When the reaction Y* + 3 F* + Sn(acac)2(g) → YF2(acac)(g) + SnF(acac)(g) at the added Y atom (originally bonded to 6 F) on YF3(010) carrying one additional YF3 formula unit (surface unit cell of 1.66 nm²) is calculated with r2SCAN+rVV10 (remark: this method missed its lab check on which materials etch), the energy of the overall reaction per atom removed is 2.44 eV.